a Ga vacancy near the interface of SiO2 on GaN(1-100), 4.3 Å into the GaN from interface 2, at a site bonded to 4 N by HSE06 hybrid DFT (remark: one site in one model; this method missed its lab check) => trap energy E_T − E_V for the -1/-2 transition, with respect to the a-SiO2 valence band 3.14 eV, trap level (-1/-2) below E_C of a-SiO2 4.33 eV, -2/-3 trap level above the GaN valence band edge 2.41 eV, E_CBM(GaN) − ε(-2/-3) 0.80 eV, trap energy E_T − E_V for the -2/-3 transition, with respect to the a-SiO2 valence band 3.68 eV, trap level (-2/-3) below E_C of a-SiO2 3.80 eV
interstitial oxygen near the interface between amorphous Al2O3 and the underlying amorphous SiO2, site in a-Al2O3 at 2.0 Å from interface no. 1, coordinated by 3 Al in the +2 state and by 4 Al in the -2 state by HSE06 hybrid DFT (remark: one site in one model; a metastable level; includes a wider rearrangement of the stack; the defect moves or rebonds away from this site; not converged with the cell's size; this method missed its lab check) => trap energy E_T − E_V for the 0/-1 transition, with respect to the a-SiO2 valence band 2.24 eV, trap level (0/-1) below E_C of a-SiO2 5.23 eV
an O vacancy near the interface of SiO2 on Si3N4 (model 2), 2.2 Å into the amorphous SiO2 from interface 1, at a site bonded to 2 Si by HSE06 hybrid DFT (remark: one site in one model; this method missed its lab check) => trap energy E_T − E_V for the 0/-1 transition, with respect to the a-SiO2 valence band 6.85 eV, trap level (0/-1) below E_C of a-SiO2 0.62 eV
near-interface V_N, SiO2 on the polar faces of Al0.25Ga0.75N, 5.8 Å deep in Al0.25Ga0.75N from interface 2, the N-polar (000-1) face of Al0.25Ga0.75N in contact with SiO2, coordinated by 2 Al and 2 Ga by HSE06 hybrid DFT (remark: one site in one model; includes a wider rearrangement of the stack; this method missed its lab check) => trap energy E_T − E_V for the 0/-1 transition, with respect to the a-SiO2 valence band 4.45 eV, trap level (0/-1) below E_C of a-SiO2 3.02 eV